1. dissociation of adsorbed Al(CH3)2F into adsorbed Al(CH3)2 and F on Mo(111): rev-vdW-DF2 (remark: this method missed its lab check) activation barrier from the adsorbed reactant 0.75 eV, energy of the transition state relative to the gas-phase reactant -2.27 eV
2. dissociation of adsorbed CH2C(C)CH into adsorbed CH2C(C)C and H on Ru(0001): rev-vdW-DF2 (remark: this method missed its lab check) activation barrier from the adsorbed reactant 0.74 eV
3. cyclo[C(CH3)CH2CH2CH2CH2]* → cyclo[C(CH3)CH2CH2CH2CH]* + H* on Rh(111): RPBE//rev-vdW-DF2 activation barrier from the adsorbed reactant 0.16 eV